1. Ba4SrAu (P21/m): r²SCAN+D3(BJ)-ATM theoretical band-gap energy 0.00 eV
2. Ba2Sr2Zn(0 0 1) surface (I4/mmm), 13.4 Å film: HSE06 theoretical band-gap energy 0.00 eV
3. AuCu3In(1 0 0) surface (Imma), 8.2 Å film: HSE06 theoretical band-gap energy 0.00 eV
4. wurtzite AlSb (P63mc): PBEsol theoretical band-gap energy 0.96 eV [measured: AlSb (phase not stated): band gap 1.6 eV (indirect, approximate absorption edge, optical absorption)]